First-principles data

Compound; Case; Method; Remark; Result
hydroxylated m-HfO2(-111) with terminal and bridging OH coverages of 2.3 and 2.3 nm⁻²; "O atom (in C3H7AlO; bonded to C and Al, and to Hf of the surface) of the adsorbed product of the step O-H* + O-AlMe(OiPr)* → (O)2Al(OiPr)* + CH4 (earlier: AlMe2(OiPr) monomer binds at O-H and loses Me as CH4), coverage 0.76 per nm²"; PBEsol ΔSCF on r²SCAN+rVV10 geometries; "its lab check passed, but had no case like this; the product may have lower forms"; "BE(O 1s) relative to E_vac of the surface prior to adsorption (single-line experimental calibration) 536.76 eV; XPS chemical shift of O 1s from the substrate component 1.42 eV"
monoclinic ZrO2(-111) hydroxylated to 4.5 bridged OH groups/nm²; "surface O atom (bonded to H and Zr, and to Si of the adsorbate; 0.1 Å above the adsorbate-free surface's top heavy atom) beside intact adsorbed SiH2I2, coverage 0.75 per nm²"; PBEsol ΔSCF on r²SCAN+rVV10 geometries; "its lab check passed, but had no case like this; at best metastable, as a reacted form is lower; a bond of the surface opens"; "BE(O 1s) relative to E_vac of the surface prior to adsorption (single-line experimental calibration) 536.84 eV; XPS chemical shift of O 1s from the substrate component 2.01 eV"
OH-terminated anatase TiO2(001) (4.7 terminal OH nm⁻²); O atom (bonded to C, and to Ti of the surface) of intact adsorbed MeCHO, coverage 0.78 per nm²; r²SCAN ΔSCF on r²SCAN+rVV10 geometries; "the real surface's full reconstruction is left out; at best metastable, as a reacted form is lower; less sure, as electrons probably drifted into a level that the hole pulls down"; "BE(O 1s) relative to E_vac of the surface prior to adsorption (single-line experimental calibration) 538.35 eV; XPS chemical shift of O 1s from the substrate component 2.70 eV; final-state contribution to the O 1s core-level shift relative to the substrate peak 1.66 eV"
OH-terminated α-cristobalite SiO2(101) bearing 4.9 single Si–OH groups per square nanometer; "surface O atom (bonded to Si, and to Mo of the adsorbate; 0.4 Å below the adsorbate-free surface's top heavy atom) beside the adsorbed product of the step O-Mo(NtBu)2(NMe2)* + H2S → O-Mo(NtBu)2(SH)* + HNMe2 (earlier: Mo(NtBu)2(NMe2)2 binds at O-H and loses NMe2 as HNMe2), coverage 0.61 per nm²"; PBEsol ΔSCF on r²SCAN+rVV10 geometries; "its lab check passed, but had no case like this; the product may have lower forms"; "BE(O 1s) relative to E_vac of the surface prior to adsorption (single-line experimental calibration) 536.81 eV; XPS chemical shift of O 1s from the substrate component -1.14 eV"
Mo(110)/m-HfO2(010)/Mo(110) stack with 5.6 extra O atoms per nm²; "O atom (bonded to 4 Hf at 2.15 to 2.33 Å; 2.4 Å from the defect's centre; 4.1 Å into the monoclinic HfO2(010) from the electrode's outer plane) at H on O's site (1.8 Å into the monoclinic HfO2(010) from the electrode's outer plane) in a stack"; PBEsol ΔSCF on r²SCAN geometries; "atoms' shifts narrowly missed their lab check; one small model of the interface; the oxide's binding energies are probably too high"; Fermi-level-referenced O 1s binding energy (calibrated with one measured line) 531.43 eV
hydroxylated cubic bixbyite In2O3(111) (3.4 bridging OH/nm²); "O atom (bonded to H and C, and to In of the surface; donating an H bond to O) of intact adsorbed HCOOH, coverage 0.56 per nm²"; r²SCAN ΔSCF on r²SCAN+rVV10 geometries; at best metastable, as a reacted form is lower; "BE(O 1s) relative to E_vac of the surface prior to adsorption (single-line experimental calibration) 536.47 eV; XPS chemical shift of O 1s from the substrate component 2.60 eV; O 1s CLS in the initial-state approximation, relative to the substrate peak 1.14 eV; final-state contribution to the O 1s core-level shift relative to the substrate peak 1.46 eV"
ZnO(10-10) (wurtzite, clean surface); "O atom (in C9H21O3Ti; bonded to C and Ti) of the adsorbed product of the step Ti(OiPr)4 → Ti(OiPr)3* + OiPr*, coverage 0.75 per nm²"; HSE06 ΔSCF on r²SCAN+rVV10 geometries; "its lab check passed, but had no case like this; the product may have lower forms"; "BE(O 1s) relative to E_vac of the surface prior to adsorption (single-line experimental calibration) 537.15 eV; XPS chemical shift of O 1s from the substrate component 1.77 eV"
clean (0001) face of Al2O3 in the alpha phase; "surface O atom (bonded to 3 Al, and to Al of the adsorbate; 0.2 Å below the adsorbate-free surface's top heavy atom; one of 3 alike) beside intact adsorbed AlMeCl2, coverage 0.73 per nm²"; r²SCAN ΔSCF on r²SCAN+rVV10 geometries; its lab check passed, but had no case like this; "BE(O 1s) relative to E_vac of the surface prior to adsorption (single-line experimental calibration) 536.47 eV; XPS chemical shift of O 1s from the substrate component 1.13 eV; O 1s CLS in the initial-state approximation, relative to the substrate peak 0.83 eV; final-state contribution to the O 1s core-level shift relative to the substrate peak 0.30 eV"
amorphous Ta2O5 with 4.7 OH per nm²; "surface O atom (bonded to 2 Ta, and to Al of the adsorbate; 2.2 Å below the adsorbate-free surface's top heavy atom) beside the adsorbed product of the step O-H* + O-AlMeCl* → (O)2AlCl* + CH4 (earlier: AlMe2Cl monomer binds at O-H and loses Me as CH4), coverage 0.79 per nm²"; PBEsol ΔSCF on r²SCAN+rVV10 geometries; "its lab check passed, but had no case like this; one small patch, and a learned potential made the glass; the surface is metastable, as it has a lower form; the product may have lower forms"; "BE(O 1s) relative to E_vac of the surface prior to adsorption (single-line experimental calibration) 535.28 eV; XPS chemical shift of O 1s from the substrate component -0.06 eV"
amorphous SiO2 between Ru(0001) electrodes with 1.1 more O per nm²; "O atom (bonded to 1 Si at 1.60 Å and 1 Ti at 1.85 Å with an angle of 140°; bonded to the added Ti; 3.4 Å into the amorphous SiO2 from the electrode's outer plane) at Ti on Si's site (2.6 Å into the amorphous SiO2 from the electrode's outer plane) in a stack"; PBEsol ΔSCF on r²SCAN geometries; "atoms' shifts narrowly missed their lab check; one small model of the interface; the oxide's binding energies are probably too high"; Fermi-level-referenced O 1s binding energy (calibrated with one measured line) 530.84 eV
(OH + H)/AlN(10-10) (one Al-OH bond per top Al, one N-H bond per top N); "surface O atom (bonded to 2 H and Al; donating an H bond to F, donating an H bond to O; 0.1 Å above the adsorbate-free surface's top heavy atom) beside intact adsorbed WF6, coverage 1.08 per nm²"; PBEsol ΔSCF on r²SCAN+rVV10 geometries; "its lab check passed, but had no case like this; the surface is metastable, as it has a lower form; partly dissociated, with a bond stretched by over 18%; at best metastable, as a reacted form is lower; a bond of the surface opens"; BE(O 1s) relative to E_vac of the surface prior to adsorption (single-line experimental calibration) 538.54 eV
(0001)-oriented hexagonal La2O3 with a hydroxylated surface carrying 10.0 OH sites per nm²; "surface O atom (bonded to 5 La; 3.3 Å below the adsorbate-free surface's top heavy atom) beside the adsorbed product of the step O-AlCl2* + H2O → O-AlCl(OH)* + HCl (earlier: AlCl3 monomer binds at O-H and loses Cl as HCl), coverage 0.83 per nm²"; PBEsol ΔSCF on r²SCAN+rVV10 geometries; "its lab check passed, but had no case like this; one of several forms of this termination; the surface is metastable, as it has a lower form; the product may have lower forms; a little less sure, as it converged slowly"; BE(O 1s) relative to E_vac of the surface prior to adsorption (single-line experimental calibration) 531.88 eV
pristine (0001) facet of β-phase Si3N4; "O atom (in C5HF6O2; bonded to C, and to Si of the surface; one of 2 alike) of reacted hexafluoroacetylacetone (enol) (split into C5HF6O2 (on N and Si) and H (on N)), coverage 0.67 per nm²"; PBEsol ΔSCF on r²SCAN+rVV10 geometries; "its lab check passed, but had no case like this; the surface is metastable, as it has a lower form; other products may be lower"; BE(O 1s) relative to E_vac of the surface prior to adsorption (single-line experimental calibration) 537.73 eV
bare θ-TaN(0001), ending in Ta; "O atom (in C2H3O; bonded to C, and to 3 Ta of the surface) of reacted acetic acid (split into C2H3O (on Ta), O (on Ta) and H (on Ta)), coverage 1.12 per nm²"; r²SCAN ΔSCF on r²SCAN+rVV10 geometries; "its lab check passed, but had no case like this; the surface is metastable, as it has a lower form; other products may be lower"; O 1s core-level binding energy relative to E_F (calibrated against one experimental peak) 532.27 eV
bare In0.5Ga0.5As(110); O atom (bonded to Ru) of intact adsorbed RuO4, coverage 0.69 per nm²; r²SCAN ΔSCF on r²SCAN+rVV10 geometries; "its lab check passed, but had no case like this; the alloy is an ordered stand-in; a bond of the surface opens; less sure, as electrons probably drifted into a level that the hole pulls down"; BE(O 1s) relative to E_vac of the surface prior to adsorption (single-line experimental calibration) 536.00 eV